Relaxed structures from a DFT study of the reaction SnCl2(g) → SnCl2* (addition to dangling bonds; the Sn atom bridges the two sites) at the two atoms of one dimer (bare Ge and bare Ge) on otherwise Cl-covered Ge(001)-2×1

They can include metastable forms and reference structures, such as a clean host or a free molecule. Learned potentials proposed many of the starting structures, and made any amorphous part.

A slab (Cl16Ge112H32Sn), relaxed in r2SCAN+rVV10 with the first 64 atoms held:
161
Lattice="16.001 0 0 0 16.001 0 0 0 27.5" pbc="T T F"
H 2 0.829 6
H 6 0.829 6
H 10.001 0.829 6
H 14.001 0.829 6
H 2 3.171 6
H 6 3.171 6
H 10.001 3.171 6
H 14.001 3.171 6
H 2 4.829 6
H 6 4.829 6
H 10.001 4.829 6
H 14.001 4.829 6
H 2 7.171 6
H 6 7.171 6
H 10.001 7.171 6
H 14.001 7.171 6
H 2 8.83 6
H 6 8.83 6
H 10.001 8.83 6
H 14.001 8.83 6
H 2 11.172 6
H 6 11.172 6
H 10.001 11.172 6
H 14.001 11.172 6
H 2 12.83 6
H 6 12.83 6
H 10.001 12.83 6
H 14.001 12.83 6
H 2 15.172 6
H 6 15.172 6
H 10.001 15.172 6
H 14.001 15.172 6
Ge 2 2 7
Ge 6 2 7
Ge 10.001 2 7
Ge 14.001 2 7
Ge 2 6 7
Ge 6 6 7
Ge 10.001 6 7
Ge 14.001 6 7
Ge 2 10.001 7
Ge 6 10.001 7
Ge 10.001 10.001 7
Ge 14.001 10.001 7
Ge 2 14.001 7
Ge 6 14.001 7
Ge 10.001 14.001 7
Ge 14.001 14.001 7
Ge 0 2 8.414
Ge 4 2 8.414
Ge 8.001 2 8.414
Ge 12.001 2 8.414
Ge 0 6 8.414
Ge 4 6 8.414
Ge 8.001 6 8.414
Ge 12.001 6 8.414
Ge 0 10.001 8.414
Ge 4 10.001 8.414
Ge 8.001 10.001 8.414
Ge 12.001 10.001 8.414
Ge 0 14.001 8.414
Ge 4 14.001 8.414
Ge 8.001 14.001 8.414
Ge 12.001 14.001 8.414
Ge 4.029 0 9.826
Ge 7.975 0 9.826
Ge 15.972 0 9.821
Ge 4.03 4.002 9.828
Ge 7.978 4.002 9.829
Ge 12.016 4.002 9.833
Ge 15.962 4 9.823
Ge 4.023 7.998 9.818
Ge 7.977 8 9.815
Ge 12.04 7.996 9.817
Ge 15.97 8 9.817
Ge 4.029 12.001 9.821
Ge 7.981 12.001 9.823
Ge 12.037 12.005 9.817
Ge 15.97 12.001 9.822
Ge 12.023 15.999 9.83
Ge 10.007 7.988 11.138
Ge 1.998 0 11.159
Ge 9.994 0.004 11.179
Ge 1.994 3.995 11.151
Ge 9.99 4.016 11.192
Ge 1.996 7.997 11.151
Ge 1.999 12.002 11.153
Ge 10.014 12.006 11.156
Ge 6.005 0.004 11.315
Ge 14.002 0.002 11.309
Ge 6.01 4.004 11.319
Ge 13.99 4.01 11.317
Ge 6 7.992 11.291
Ge 14.009 7.997 11.309
Ge 6.007 12.001 11.305
Ge 14 11.992 11.313
Ge 1.996 2 12.534
Ge 1.985 5.994 12.522
Ge 1.999 10 12.522
Ge 10.076 9.987 12.495
Ge 1.997 13.999 12.533
Ge 9.998 2.006 12.559
Ge 10.009 6.033 12.571
Ge 10.001 13.992 12.554
Ge 5.996 9.987 12.739
Ge 6.005 2.003 12.779
Ge 13.996 2.002 12.763
Ge 6.005 6.015 12.774
Ge 13.955 6.006 12.778
Ge 13.974 9.993 12.768
Ge 5.995 13.998 12.768
Ge 14.003 14 12.758
Ge 8.132 9.945 13.971
Ge 0.085 2.001 14.077
Ge 3.907 2.001 14.077
Ge 8.088 2.014 14.113
Ge 11.917 2.02 14.095
Ge 0.067 5.996 14.057
Ge 3.899 5.996 14.056
Ge 8.083 6.039 14.129
Ge 11.891 6.174 14.134
Ge 11.914 9.814 14.119
Ge 0.08 10.001 14.056
Ge 3.911 9.993 14.063
Ge 0.089 13.997 14.079
Ge 3.905 14.001 14.077
Ge 8.074 14.009 14.109
Ge 11.923 13.997 14.086
Ge 8.827 11.934 15.187
Ge 0.736 0 15.332
Ge 3.257 0.001 15.332
Ge 11.284 0.005 15.344
Ge 0.732 4.007 15.326
Ge 3.254 4.004 15.326
Ge 8.786 4.028 15.339
Ge 11.312 4.078 15.288
Ge 0.719 7.997 15.307
Ge 3.237 7.991 15.3
Ge 8.993 8.043 15.274
Ge 11.353 11.922 15.261
Ge 0.74 11.99 15.327
Ge 3.264 11.992 15.321
Ge 8.76 0.005 15.358
Ge 11.544 8.007 15.846
Cl 4.01 4.012 17.342
Cl 12.003 4.071 17.336
Cl 4.011 7.975 17.311
Cl 15.965 8.002 17.325
Cl 8.062 11.556 17.327
Cl 11.945 11.947 17.338
Cl 0.005 11.987 17.35
Cl 4.049 11.966 17.332
Cl 0.003 4.007 17.35
Cl 8.072 4.114 17.38
Cl 8.033 15.94 17.386
Cl 0.002 15.997 17.354
Cl 4.003 15.994 17.351
Cl 12.009 15.993 17.37
Sn 8.231 8.92 17.749
Cl 10.123 9.052 19.102
Cl 6.546 8.966 19.345

A slab (Cl16Ge112H32Sn), relaxed in r2SCAN+rVV10 with the first 64 atoms held:
161
Lattice="16.001 0 0 0 16.001 0 0 0 27.5" pbc="T T F"
H 2 0.829 6
H 6 0.829 6
H 10.001 0.829 6
H 14.001 0.829 6
H 2 3.171 6
H 6 3.171 6
H 10.001 3.171 6
H 14.001 3.171 6
H 2 4.829 6
H 6 4.829 6
H 10.001 4.829 6
H 14.001 4.829 6
H 2 7.171 6
H 6 7.171 6
H 10.001 7.171 6
H 14.001 7.171 6
H 2 8.83 6
H 6 8.83 6
H 10.001 8.83 6
H 14.001 8.83 6
H 2 11.172 6
H 6 11.172 6
H 10.001 11.172 6
H 14.001 11.172 6
H 2 12.83 6
H 6 12.83 6
H 10.001 12.83 6
H 14.001 12.83 6
H 2 15.172 6
H 6 15.172 6
H 10.001 15.172 6
H 14.001 15.172 6
Ge 2 2 7
Ge 6 2 7
Ge 10.001 2 7
Ge 14.001 2 7
Ge 2 6 7
Ge 6 6 7
Ge 10.001 6 7
Ge 14.001 6 7
Ge 2 10.001 7
Ge 6 10.001 7
Ge 10.001 10.001 7
Ge 14.001 10.001 7
Ge 2 14.001 7
Ge 6 14.001 7
Ge 10.001 14.001 7
Ge 14.001 14.001 7
Ge 0 2 8.414
Ge 4 2 8.414
Ge 8.001 2 8.414
Ge 12.001 2 8.414
Ge 0 6 8.414
Ge 4 6 8.414
Ge 8.001 6 8.414
Ge 12.001 6 8.414
Ge 0 10.001 8.414
Ge 4 10.001 8.414
Ge 8.001 10.001 8.414
Ge 12.001 10.001 8.414
Ge 0 14.001 8.414
Ge 4 14.001 8.414
Ge 8.001 14.001 8.414
Ge 12.001 14.001 8.414
Ge 4.03 0 9.823
Ge 7.964 0 9.826
Ge 12.02 0 9.817
Ge 15.977 0 9.815
Ge 4.037 4.002 9.828
Ge 7.964 4.007 9.836
Ge 12.022 3.997 9.813
Ge 15.989 4 9.818
Ge 4.034 8 9.831
Ge 7.95 8.001 9.83
Ge 12.017 8 9.814
Ge 15.996 8.001 9.819
Ge 4.037 11.999 9.828
Ge 7.964 11.994 9.836
Ge 12.023 12.004 9.813
Ge 15.989 12.001 9.818
Ge 9.987 8.001 11.149
Ge 2 0 11.154
Ge 9.994 0 11.158
Ge 2.011 4.008 11.166
Ge 10.006 4 11.163
Ge 2.015 8.001 11.18
Ge 2.011 11.993 11.165
Ge 10.006 12.002 11.162
Ge 5.996 0 11.324
Ge 13.998 0 11.285
Ge 5.994 4.03 11.346
Ge 14.001 3.979 11.272
Ge 14.003 8.001 11.263
Ge 5.994 11.971 11.346
Ge 14.001 12.022 11.273
Ge 5.988 8.001 11.353
Ge 1.998 1.999 12.527
Ge 9.995 1.998 12.537
Ge 9.947 6.013 12.541
Ge 9.947 9.989 12.54
Ge 1.998 14.002 12.527
Ge 9.996 14.003 12.536
Ge 2.037 5.998 12.56
Ge 2.037 10.003 12.56
Ge 14.004 1.989 12.74
Ge 14.017 5.989 12.684
Ge 14.017 10.011 12.685
Ge 14.004 14.012 12.74
Ge 5.993 2.01 12.778
Ge 5.993 13.991 12.778
Ge 5.99 6.019 12.852
Ge 5.99 9.982 12.853
Ge 0.065 5.98 14.011
Ge 11.963 5.957 14.013
Ge 0.065 10.021 14.011
Ge 11.962 10.043 14.012
Ge 0.078 1.989 14.058
Ge 3.894 2.006 14.085
Ge 8.089 2.007 14.09
Ge 11.925 1.985 14.058
Ge 0.079 14.011 14.058
Ge 3.894 13.996 14.085
Ge 8.089 13.993 14.09
Ge 11.925 14.015 14.058
Ge 3.892 6.02 14.208
Ge 8.096 6.071 14.17
Ge 8.096 9.929 14.17
Ge 3.892 9.981 14.208
Ge 11.1 8 14.949
Ge 0.731 0 15.328
Ge 3.253 0.001 15.333
Ge 8.738 -0.001 15.338
Ge 11.262 0 15.333
Ge 0.684 3.999 15.302
Ge 8.759 4.01 15.341
Ge 11.267 3.99 15.288
Ge 0.581 8 15.255
Ge 0.684 12.001 15.303
Ge 8.759 11.99 15.342
Ge 11.266 12.011 15.288
Ge 3.194 3.973 15.372
Ge 3.078 8.001 15.441
Ge 3.195 12.029 15.372
Ge 8.705 8 15.593
Cl 5.995 6.212 16.594
Cl 5.996 9.787 16.596
Cl 15.59 8 17.174
Cl 4.002 0 17.348
Cl 15.979 0 17.343
Cl 15.903 4.016 17.307
Cl 12.07 4.096 17.286
Cl 12.069 11.904 17.286
Cl 15.904 11.984 17.307
Cl 8.002 -0.001 17.358
Cl 12.006 0 17.352
Cl 3.723 3.775 17.445
Cl 8.318 3.838 17.448
Cl 3.725 12.227 17.445
Cl 8.318 12.162 17.448
Cl 3.264 8.001 17.595
Sn 7.093 7.998 17.899

A slab (Cl16Ge112H32Sn), relaxed in r2SCAN+rVV10 with the first 64 atoms held:
161
Lattice="16.001 0 0 0 16.001 0 0 0 27.5" pbc="T T F"
H 2 0.829 6
H 6 0.829 6
H 10.001 0.829 6
H 14.001 0.829 6
H 2 3.171 6
H 6 3.171 6
H 10.001 3.171 6
H 14.001 3.171 6
H 2 4.829 6
H 6 4.829 6
H 10.001 4.829 6
H 14.001 4.829 6
H 2 7.171 6
H 6 7.171 6
H 10.001 7.171 6
H 14.001 7.171 6
H 2 8.83 6
H 6 8.83 6
H 10.001 8.83 6
H 14.001 8.83 6
H 2 11.172 6
H 6 11.172 6
H 10.001 11.172 6
H 14.001 11.172 6
H 2 12.83 6
H 6 12.83 6
H 10.001 12.83 6
H 14.001 12.83 6
H 2 15.172 6
H 6 15.172 6
H 10.001 15.172 6
H 14.001 15.172 6
Ge 2 2 7
Ge 6 2 7
Ge 10.001 2 7
Ge 14.001 2 7
Ge 2 6 7
Ge 6 6 7
Ge 10.001 6 7
Ge 14.001 6 7
Ge 2 10.001 7
Ge 6 10.001 7
Ge 10.001 10.001 7
Ge 14.001 10.001 7
Ge 2 14.001 7
Ge 6 14.001 7
Ge 10.001 14.001 7
Ge 14.001 14.001 7
Ge 0 2 8.414
Ge 4 2 8.414
Ge 8.001 2 8.414
Ge 12.001 2 8.414
Ge 0 6 8.414
Ge 4 6 8.414
Ge 8.001 6 8.414
Ge 12.001 6 8.414
Ge 0 10.001 8.414
Ge 4 10.001 8.414
Ge 8.001 10.001 8.414
Ge 12.001 10.001 8.414
Ge 0 14.001 8.414
Ge 4 14.001 8.414
Ge 8.001 14.001 8.414
Ge 12.001 14.001 8.414
Ge 4.025 0 9.819
Ge 7.973 0 9.822
Ge 12.029 -0.001 9.82
Ge 15.971 0 9.825
Ge 4.034 4.003 9.827
Ge 7.975 3.999 9.824
Ge 12.023 4.002 9.827
Ge 15.974 4 9.822
Ge 4.03 7.999 9.821
Ge 7.971 7.999 9.823
Ge 12.024 7.998 9.821
Ge 15.973 8 9.822
Ge 4.032 11.999 9.824
Ge 7.973 12.001 9.822
Ge 12.029 12.001 9.821
Ge 15.975 12.001 9.821
Ge 1.999 0.001 11.16
Ge 10.004 0 11.156
Ge 2.002 4 11.158
Ge 9.995 4.005 11.17
Ge 2.001 8 11.155
Ge 9.999 7.995 11.16
Ge 2.002 12.001 11.158
Ge 10.001 12.002 11.157
Ge 5.995 0.001 11.302
Ge 13.997 0 11.313
Ge 6.009 4.011 11.319
Ge 13.999 3.998 11.309
Ge 5.998 7.998 11.311
Ge 13.997 7.999 11.305
Ge 6.005 11.992 11.313
Ge 14.002 12.003 11.306
Ge 2.001 2.001 12.536
Ge 10.003 1.996 12.533
Ge 2.001 6.001 12.532
Ge 2.004 10 12.531
Ge 9.994 9.998 12.525
Ge 2 14.001 12.535
Ge 10.003 14.002 12.531
Ge 9.981 6.006 12.555
Ge 5.999 1.999 12.758
Ge 13.995 2.001 12.77
Ge 6.024 6.011 12.787
Ge 14 6 12.762
Ge 6.021 9.992 12.773
Ge 14.004 9.999 12.757
Ge 5.995 14.002 12.755
Ge 13.996 13.999 12.769
Ge 0.088 1.999 14.076
Ge 3.913 2.001 14.079
Ge 8.088 1.999 14.064
Ge 11.906 2.005 14.089
Ge 0.09 6 14.075
Ge 3.914 6 14.071
Ge 11.91 5.987 14.077
Ge 8.099 6.077 14.143
Ge 8.109 9.904 14.089
Ge 0.092 9.999 14.073
Ge 3.918 10 14.07
Ge 11.912 10.001 14.062
Ge 0.088 14.002 14.076
Ge 3.911 14.001 14.078
Ge 8.083 14.008 14.061
Ge 11.907 14 14.088
Ge 11.116 7.999 15.219
Ge 0.739 0 15.333
Ge 3.26 0.001 15.333
Ge 8.731 0 15.331
Ge 11.253 0.001 15.337
Ge 0.739 3.999 15.329
Ge 3.26 4.003 15.332
Ge 8.702 4.007 15.314
Ge 11.228 4.001 15.342
Ge 0.741 8 15.332
Ge 3.266 8.001 15.325
Ge 0.738 11.999 15.327
Ge 3.26 11.997 15.328
Ge 8.699 11.97 15.262
Ge 11.221 11.99 15.314
Ge 8.614 8.019 15.614
Cl 7.931 3.907 17.319
Cl 15.992 4.004 17.347
Cl 4.053 8.003 17.336
Cl 15.974 8.001 17.346
Cl 7.935 11.975 17.298
Cl 15.988 11.993 17.345
Cl 3.997 -0.001 17.354
Cl 3.987 4.009 17.357
Cl 11.959 4.025 17.368
Cl 11.849 8.013 17.375
Cl 11.895 11.93 17.369
Cl 3.986 11.995 17.356
Cl 7.99 15.972 17.35
Cl 11.984 15.992 17.361
Cl 15.999 15.999 17.353
Sn 9.316 8.732 18.297
Cl 8.99 6.618 19.308

A slab (Cl16Ge112H32Sn), relaxed in r2SCAN+rVV10 with the first 64 atoms held:
161
Lattice="16.001 0 0 0 16.001 0 0 0 27.5" pbc="T T F"
H 2 0.829 6
H 6 0.829 6
H 10.001 0.829 6
H 14.001 0.829 6
H 2 3.171 6
H 6 3.171 6
H 10.001 3.171 6
H 14.001 3.171 6
H 2 4.829 6
H 6 4.829 6
H 10.001 4.829 6
H 14.001 4.829 6
H 2 7.171 6
H 6 7.171 6
H 10.001 7.171 6
H 14.001 7.171 6
H 2 8.83 6
H 6 8.83 6
H 10.001 8.83 6
H 14.001 8.83 6
H 2 11.172 6
H 6 11.172 6
H 10.001 11.172 6
H 14.001 11.172 6
H 2 12.83 6
H 6 12.83 6
H 10.001 12.83 6
H 14.001 12.83 6
H 2 15.172 6
H 6 15.172 6
H 10.001 15.172 6
H 14.001 15.172 6
Ge 2 2 7
Ge 6 2 7
Ge 10.001 2 7
Ge 14.001 2 7
Ge 2 6 7
Ge 6 6 7
Ge 10.001 6 7
Ge 14.001 6 7
Ge 2 10.001 7
Ge 6 10.001 7
Ge 10.001 10.001 7
Ge 14.001 10.001 7
Ge 2 14.001 7
Ge 6 14.001 7
Ge 10.001 14.001 7
Ge 14.001 14.001 7
Ge 0 2 8.414
Ge 4 2 8.414
Ge 8.001 2 8.414
Ge 12.001 2 8.414
Ge 0 6 8.414
Ge 4 6 8.414
Ge 8.001 6 8.414
Ge 12.001 6 8.414
Ge 0 10.001 8.414
Ge 4 10.001 8.414
Ge 8.001 10.001 8.414
Ge 12.001 10.001 8.414
Ge 0 14.001 8.414
Ge 4 14.001 8.414
Ge 8.001 14.001 8.414
Ge 12.001 14.001 8.414
Ge 4.029 0 9.826
Ge 7.975 0 9.826
Ge 15.972 0 9.821
Ge 4.03 4.002 9.828
Ge 7.978 4.002 9.829
Ge 12.016 4.002 9.833
Ge 15.962 4 9.823
Ge 4.023 7.998 9.818
Ge 7.977 8 9.815
Ge 12.04 7.996 9.817
Ge 15.97 8 9.817
Ge 4.029 12.001 9.821
Ge 7.981 12.001 9.823
Ge 12.037 12.005 9.817
Ge 15.97 12.001 9.822
Ge 12.023 15.999 9.83
Ge 10.007 7.988 11.138
Ge 1.999 0 11.159
Ge 9.994 0.004 11.179
Ge 1.994 3.995 11.151
Ge 9.99 4.016 11.192
Ge 1.996 7.997 11.151
Ge 2 12.001 11.154
Ge 10.014 12.006 11.155
Ge 6.005 0.004 11.315
Ge 14.002 0.002 11.309
Ge 6.009 4.004 11.319
Ge 13.99 4.01 11.317
Ge 6 7.992 11.291
Ge 14.009 7.996 11.309
Ge 6.007 12.001 11.304
Ge 14 11.992 11.313
Ge 1.996 2 12.534
Ge 1.985 5.994 12.522
Ge 1.999 9.999 12.522
Ge 10.076 9.987 12.495
Ge 1.997 13.999 12.533
Ge 9.998 2.005 12.559
Ge 10.009 6.033 12.571
Ge 10.001 13.992 12.553
Ge 5.996 9.987 12.739
Ge 6.005 2.003 12.778
Ge 13.996 2.002 12.763
Ge 6.005 6.015 12.774
Ge 13.954 6.006 12.778
Ge 13.975 9.993 12.768
Ge 5.995 13.997 12.768
Ge 14.004 14 12.758
Ge 8.132 9.945 13.97
Ge 0.085 2.001 14.077
Ge 3.907 2.001 14.077
Ge 8.088 2.014 14.112
Ge 11.917 2.02 14.095
Ge 0.067 5.996 14.057
Ge 3.899 5.995 14.057
Ge 8.083 6.039 14.129
Ge 11.891 6.174 14.134
Ge 11.914 9.814 14.118
Ge 0.081 10.001 14.055
Ge 3.911 9.993 14.064
Ge 0.089 13.997 14.079
Ge 3.906 14 14.077
Ge 8.074 14.009 14.108
Ge 11.923 13.997 14.085
Ge 8.828 11.934 15.186
Ge 0.736 0 15.332
Ge 3.257 0.001 15.332
Ge 11.284 0.005 15.344
Ge 0.732 4.007 15.326
Ge 3.253 4.004 15.326
Ge 8.786 4.028 15.339
Ge 11.312 4.078 15.288
Ge 0.719 7.997 15.306
Ge 3.237 7.991 15.301
Ge 8.992 8.044 15.274
Ge 11.354 11.923 15.259
Ge 0.74 11.99 15.327
Ge 3.265 11.992 15.322
Ge 8.76 0.005 15.357
Ge 11.543 8.007 15.846
Cl 4.01 4.011 17.342
Cl 12.003 4.07 17.336
Cl 4.005 7.972 17.314
Cl 15.964 8.002 17.325
Cl 8.068 11.558 17.329
Cl 11.943 11.946 17.337
Cl 0.005 11.987 17.35
Cl 4.049 11.966 17.332
Cl 0.003 4.008 17.35
Cl 8.071 4.112 17.38
Cl 8.032 15.939 17.385
Cl 0.002 15.997 17.354
Cl 4.001 15.994 17.352
Cl 12.009 15.993 17.37
Sn 8.232 8.923 17.748
Cl 10.122 9.048 19.103
Cl 6.547 8.971 19.342
